We ran HSE06 hybrid DFT on the Co4Cu(110) surface (I4/m) (11.7 Å slab) and found that its work function is 4.08 eV.
We ran DFT (PBEsol) on the TiFeCoGa(110) surface (F-43m) (4.1 Å slab) and found that its net magnetic moment μ is 0.28 Bohr magnetons per atom.